Computed values

La6Pd13Zn4 (Im-3m) (r2SCAN structure) was studied in r²SCAN, where its specific Sharvin conductance, (001) plane equals 0.265 ×10¹⁵ S/m², its specific Sharvin conductance, (110) plane equals 0.269 ×10¹⁵ S/m² and its specific Sharvin conductance, (111) plane equals 0.272 ×10¹⁵ S/m².
the reaction Al(iPr-amd)Cl* → AlCl* + iPr-amd* on Al-terminated θ-CuAl2(001) (iPr-amd: N,N'-diisopropylacetamidinate) was studied in harmonic transition-state theory on r2SCAN+rVV10//rev-vdW-DF2 (remark: the same calculation in rev-vdW-DF2 missed its lab check on barriers), where its log10 k_fwd (s⁻¹) at 200 °C equals 3.5, its log10 k_fwd (s⁻¹) at 300 °C equals 5.3, its log10 k_fwd (s⁻¹) at 400 °C equals 6.6 and its log10 k_b (s⁻¹ per site, unit coverages) at 300 °C equals 6.8.